With transition-state theory on rev-vdW-DF2//r2SCAN+rVV10, we obtain for (tert-butylimido)tris(dimethylamido)tantalum adsorbed on clean Cu(111) surface (1.48 nm² surface unit cell, gas-phase pressure of 10 Pa) (remark: this method missed its lab check on desorption) a log₁₀ of the equilibrium fractional surface coverage of the undissociated molecule at 250 °C, reactions excluded of -5.9.
With transition-state theory on r2SCAN+rVV10, we obtain for the reaction [CH3O3S]* + Ru(tmm)(CO)3 → [CH3O3S]Ru(tmm)(CO)2* + CO (Ru(tmm)(CO)3 = tricarbonyl(trimethylenemethane)ruthenium) at a full inhibitor layer of methanesulfonic acid (bound by MeSO3H → CH3SO3* + ½ H2; 5.6 per nm²), less one molecule per cell, on bare (100) face of TiN (1.78 nm² surface unit cell, gas-phase pressure of 10 Pa) (remark: not checked against measurements; from a constrained structure, not a true saddle; its electronic state is in doubt; with estimated vibrations) an Arrhenius activation energy at 250 °C, relative to the adsorbed state of 1.97 eV, a log10 of the prefactor of the reaction from the adsorbed state in s⁻¹ at 250 °C of 11.3, a base-10 logarithm of the unimolecular rate constant from the adsorbed state in s⁻¹ at 250 °C of -7.7, a log10 k_r (reverse reaction, k_r in s⁻¹) at 250 °C of 2.4 and a base-10 logarithm of the reactive sticking coefficient, 250 °C of -18.4.
Calculations on the reaction C4H9S* → C4H9* + S* at a full inhibitor layer of butanethiol (bound by BuSH → C4H9S* + ½ H2; 5.4 per nm²) on clean Pt(111) surface (supercell area of 1.67 nm²) with transition-state theory on rev-vdW-DF2//r2SCAN+rVV10 (remark: r2SCAN+rVV10 missed its lab check on layers' densities and losses; the products may lie far above their lowest places; the reference surface relaxed to a lower form; with estimated vibrations) yield a log10 k_r (reverse reaction, k_r in s⁻¹) at 250 °C of 7.2.
Calculations on the reaction Hf(MeCp)2Me2 → C14H19Hf* + H* (by C-H scission; Hf(MeCp)2Me2 = dimethylbis(methylcyclopentadienyl)hafnium) at a full inhibitor layer of acetylacetone (enol) (bound by Hacac → C5H7O2* + ½ H2; 2.7 per nm²), less one molecule per cell, on clean W(110) surface (1.48 nm² surface unit cell, gas-phase pressure of 10 Pa) with transition-state theory on r2SCAN+rVV10 (remark: not checked against measurements; with estimated vibrations) yield an Arrhenius activation energy at 250 °C, relative to the adsorbed state of 0.96 eV, a log10 of the prefactor of the reaction from the adsorbed state in s⁻¹ at 250 °C of 13.1, a base-10 logarithm of the unimolecular rate constant from the adsorbed state in s⁻¹ at 250 °C of 3.9, a log10 k_r (reverse reaction, k_r in s⁻¹) at 250 °C of 2.2 and a base-10 logarithm of the reactive sticking coefficient, 250 °C of 0.0.